r2SCAN meta-GGA run on VCr₅ (Cmmm, #65) finished: G = 97.7 GPa, tensile modulus = 229 GPa, Poisson's ratio = 0.17, density = 6.65 g/cm3, bulk modulus B = 116 GPa, Ranganathan–Ostoja-Starzewski anisotropy index = 0.28
r2SCAN meta-GGA run on Ca₂Sn₃O₈ (C2/m, #12) finished: G = 51.3 GPa, tensile modulus = 135 GPa, Poisson's ratio = 0.32, density = 5.20 g/cm3, bulk modulus B = 119 GPa, Ranganathan–Ostoja-Starzewski anisotropy index = 0.74
r2SCAN meta-GGA run on PdRh₂S₄ (Fd3̄m, #227) finished: G = 17.0 GPa, tensile modulus = 48.9 GPa, Poisson's ratio = 0.44, density = 6.02 g/cm3, bulk modulus B = 127 GPa, Ranganathan–Ostoja-Starzewski anisotropy index = 3.3
r2SCAN meta-GGA run on Fe₃AuO (Cmcm, #63) finished: G = 57.0 GPa, tensile modulus = 153 GPa, Poisson's ratio = 0.34, density = 10.1 g/cm3, bulk modulus B = 160 GPa, Ranganathan–Ostoja-Starzewski anisotropy index = 0.51
r²SCAN+rVV10 run on Ca₄Te₃Se (Cmmm, #65) finished: G = 29.4 GPa, tensile modulus = 72.1 GPa, Poisson's ratio = 0.23, density = 4.25 g/cm3, bulk modulus B = 44.1 GPa, Ranganathan–Ostoja-Starzewski anisotropy index = 0.51
r²SCAN+rVV10 run on PtN₂Se₂ (C2/m, #12) finished: G = 13.2 GPa, tensile modulus = 33.0 GPa, Poisson's ratio = 0.25, density = 5.76 g/cm3, bulk modulus B = 12.9 GPa, Ranganathan–Ostoja-Starzewski anisotropy index = 8.5
r2SCAN meta-GGA run on WMo (Cmme, #67) finished: G = 144 GPa, tensile modulus = 372 GPa, Poisson's ratio = 0.29, density = 14.7 g/cm3, bulk modulus B = 296 GPa, Ranganathan–Ostoja-Starzewski anisotropy index = 0.10
r2SCAN meta-GGA run on FeCoAs (P6̄2m, #189) finished: G = 74.1 GPa, tensile modulus = 193 GPa, Poisson's ratio = 0.30, density = 8.43 g/cm3, bulk modulus B = 161 GPa, Ranganathan–Ostoja-Starzewski anisotropy index = 0.00